With PBEsol, we obtain for As2 Ga3 Sb1 in Imm2, #44 (under biaxial strain of -1% in the (100) plane) a lattice constant a of 4.156 Å, a lattice constant b of 12.24 Å, a lattice constant c of 5.761 Å, a density of 5.447 g/cm³, a mean distance to the nearest neighbour of 2.475 Å and a shortest distance from Sb to its first shell of neighbours of 2.598 Å.
Calculations on Hf3 N2 in R3m, #160 (+1.5% biaxial strain in (0001), no Poisson relaxation) with PBEsol yield a density of states within about 0.2 eV of the Fermi level of 0.629 states/eV per atom, an energy relative to the unstrained cell of 9.052 meV/atom and a mean in-plane stress, positive in tension of 6.797 GPa.